Computed values

monoclinic W3NbS4Te4 (Pm, monoclinic) / r²SCAN+D3(BJ) / mean distance between the niobium site and the 6 closest atoms 2.611 Å